compound	symmetry	system	functional	result
(010) Zr3WRu2Si3 surface	Amm2	5.9 Å film	DFT-PBEsol	average nearest-neighbour interatomic distance 2.545 Å; film thickness measured between the outermost atomic centers 4.482 Å; closest atom–atom distance 2.391 Å
Pd2TeSe3	P21	(100) surface, 6.1 Å film	DFT-PBE	average nearest-neighbour interatomic distance 2.433 Å; film thickness measured between the outermost atomic centers 4.727 Å; closest atom–atom distance 2.403 Å
(001) CrB-type YbSi surface	Cmcm	3.8 Å film	DFT-PBEsol	average nearest-neighbour interatomic distance 2.655 Å; film thickness measured between the outermost atomic centers 2.089 Å; closest atom–atom distance 2.321 Å
baddeleyite-type NbNO	P21/c	(001) surface, 5.1 Å film	DFT-PBE	average nearest-neighbour interatomic distance 1.891 Å; film thickness measured between the outermost atomic centers 4.500 Å; closest atom–atom distance 1.863 Å
(100) CoCu surface	C2/m	16.4 Å film	DFT-PBE	average nearest-neighbour interatomic distance 2.439 Å; film thickness measured between the outermost atomic centers 14.53 Å; closest atom–atom distance 2.379 Å
BP	-	(10-10) film, about 8 Å thick, with Ga for the outermost B	DFT-PBEsol	average nearest-neighbour interatomic distance 2.020 Å; vertical height h between the lowest and highest atoms 7.688 Å; separation between a replacement atom and the closest atom in the rest of the thin film 2.413 Å
PtCu2Al2	-	(001)-oriented film, about 13 Å thick ({110} on the underlying tetragonal axes), with Ag for the outermost Cu	DFT-PBE	average nearest-neighbour interatomic distance 2.562 Å; vertical height h between the lowest and highest atoms 12.70 Å; separation between a replacement atom and the closest atom in the rest of the thin film 2.651 Å
(11-20) Li2FCl surface	P3m1	10.7 Å film	DFT-PBE	average nearest-neighbour interatomic distance 1.954 Å; film thickness measured between the outermost atomic centers 9.708 Å; closest atom–atom distance 1.776 Å
Ge2SSe	P21/m	sheet, 2 layers	rVV10	average nearest-neighbour interatomic distance 2.518 Å; vertical height h between the lowest and highest atoms 8.249 Å; average layer-to-layer distance 5.544 Å
(10-10) RhCo2 surface	P-3m1	9.0 Å film	DFT-PBE	average nearest-neighbour interatomic distance 2.445 Å; film thickness measured between the outermost atomic centers 7.713 Å; closest atom–atom distance 2.353 Å
(110) MoTi surface	Pm-3m	8.8 Å film	DFT-PBEsol	average nearest-neighbour interatomic distance 2.623 Å; film thickness measured between the outermost atomic centers 6.469 Å; closest atom–atom distance 2.603 Å
(110) IrCuAl2 surface	Cmme	4.3 Å film	DFT-PBE	average nearest-neighbour interatomic distance 2.513 Å; film thickness measured between the outermost atomic centers 2.364 Å; closest atom–atom distance 2.493 Å
(001) CdSb surface	Pbca	4.3 Å film	DFT-PBEsol	average nearest-neighbour interatomic distance 2.734 Å; film thickness measured between the outermost atomic centers 2.276 Å; closest atom–atom distance 2.734 Å
CaCdI4	P2/m	two-dimensional structure, 1 layer	PBE+D3(BJ)	average nearest-neighbour interatomic distance 3.041 Å; vertical height h between the lowest and highest atoms 3.602 Å; cell parameter a 4.330 Å; lattice constant b 7.513 Å
(110) chalcopyrite AgInTe2 surface	-	6.8 Å film	DFT (r2SCAN)	average nearest-neighbour interatomic distance 2.750 Å; film thickness measured between the outermost atomic centers 5.324 Å; closest atom–atom distance 2.714 Å
ordered GaSe0.75S0.25	-	two-dimensional structure	DFT-PBEsol	average nearest-neighbour interatomic distance 2.408 Å; vertical height h between the lowest and highest atoms 4.864 Å; cell parameter a 7.420 Å; lattice constant b 12.85 Å; average distance d_avg from S to the 3 nearest atoms 2.363 Å; average distance d_avg from Se to the 3 nearest atoms 2.464 Å
(10-11) Ca2N surface	R-3m	9.1 Å film	DFT (r2SCAN)	average nearest-neighbour interatomic distance 2.356 Å; film thickness measured between the outermost atomic centers 7.418 Å; closest atom–atom distance 2.311 Å
(100) AuTlSe2 surface	I-4m2	9.1 Å film	DFT (r2SCAN)	average nearest-neighbour interatomic distance 2.647 Å; film thickness measured between the outermost atomic centers 9.263 Å; closest atom–atom distance 2.342 Å
WSSe	P3m1	two-dimensional structure, 3 layers	PBE+D3(BJ)	average nearest-neighbour interatomic distance 2.454 Å; vertical height h between the lowest and highest atoms 15.77 Å; average layer-to-layer distance 6.251 Å
(110) CuAu-type NiPt surface	-	7.7 Å film	DFT-PBE	average nearest-neighbour interatomic distance 2.595 Å; film thickness measured between the outermost atomic centers 5.697 Å; closest atom–atom distance 2.580 Å
(11-20) La2SSe2 surface	P-6m2	4.6 Å film	DFT-PBE	average nearest-neighbour interatomic distance 2.820 Å; film thickness measured between the outermost atomic centers 3.463 Å; closest atom–atom distance 2.675 Å
(11-20) TaW2N3 surface	P-6m2	8.7 Å film	DFT-PBE	average nearest-neighbour interatomic distance 2.127 Å; film thickness measured between the outermost atomic centers 7.172 Å; closest atom–atom distance 2.058 Å
(0001) Lu2S3 surface	R-3c	6.0 Å film	DFT-PBEsol	average nearest-neighbour interatomic distance 2.498 Å; film thickness measured between the outermost atomic centers 3.903 Å; closest atom–atom distance 2.460 Å
CaEu	P-6m2	(11-20) surface, 9.7 Å film	DFT-PBE	average nearest-neighbour interatomic distance 3.862 Å; film thickness measured between the outermost atomic centers 8.104 Å; closest atom–atom distance 3.843 Å
(001) CoRu surface	Cmcm	9.8 Å film	DFT-PBEsol	average nearest-neighbour interatomic distance 2.389 Å; film thickness measured between the outermost atomic centers 7.951 Å; closest atom–atom distance 2.305 Å
(010) M'-YTaO4 surface	-	16.6 Å film	DFT-PBE	average nearest-neighbour interatomic distance 1.974 Å; film thickness measured between the outermost atomic centers 15.66 Å; closest atom–atom distance 1.849 Å
(001) MnP-type NiSi surface	-	8.5 Å film	DFT-PBE	average nearest-neighbour interatomic distance 2.284 Å; film thickness measured between the outermost atomic centers 7.205 Å; closest atom–atom distance 2.264 Å
(110) B1 SrTe surface	-	4.8 Å film	DFT-PBE	average nearest-neighbour interatomic distance 3.176 Å; film thickness measured between the outermost atomic centers 2.610 Å; closest atom–atom distance 3.176 Å
(101) CuO surface	P4_2/mmc	7.6 Å film	DFT-PBEsol	average nearest-neighbour interatomic distance 1.856 Å; film thickness measured between the outermost atomic centers 6.057 Å; closest atom–atom distance 1.819 Å
(100) TiSi surface	Cmmm	10.9 Å film	DFT-PBEsol	average nearest-neighbour interatomic distance 2.615 Å; film thickness measured between the outermost atomic centers 9.120 Å; closest atom–atom distance 2.591 Å
(0001) SnO2 surface	P3_221	12.8 Å film	DFT-PBE	average nearest-neighbour interatomic distance 1.979 Å; film thickness measured between the outermost atomic centers 9.825 Å; closest atom–atom distance 1.942 Å
PbSnI6	R3	two-dimensional structure, 1 layer	r2SCAN+D3(BJ)	average nearest-neighbour interatomic distance 2.932 Å; vertical height h between the lowest and highest atoms 3.447 Å; cell parameter a 7.636 Å